[hybrid DFT (HSE06)] ordered In₀.₂₅Al₀.₇₅P [P4̄3m], Cd_In, ordered alloy (remark: this charge state isn't settled): shortest Cd–P bond length, q = +1 = 2.50 Å, cadmium displacement from the lattice site in the +1 charge state = 0.08 Å